DFT results

LDA gives Rh9VTi2 (P-3m1) (remark: doubtful: it includes the strain energy of another functional's geometry) an energy relative to the composition-weighted average of TiRh3 and VRh3 in their Pm-3m forms of -7.481 meV atom⁻¹.